Calculated properties

HfMoCN in P-3m1, m/n superlattice, m = 2, n = 2 | PET-OMAD-S (machine-learned potential) | energy of formation -0.60 eV per atom
GaAlSbAs in Cm, m/n superlattice, m = 4, n = 4 | PET-MAD-S 1.6 (machine-learned potential) | energy of formation -0.36 eV per atom
IrPd in Pmmm, 3 + 3 superlattice | DFT-PBEsol | energy of formation 0.05 eV per atom
BaCaZr2O6 in Amm2 | DFT-PBEsol | energy of formation -3.35 eV per atom